First-principles data

W3VO8 (Pm) (on the lattice of Ti3VO8) was studied in DFT-PBEsol, where its density of states within about 0.4 eV of the Fermi level equals 0.550 states/eV per atom, its spin polarisation near the Fermi level equals 5.36 % and its largest spin moment on one atom equals 1.280 μB.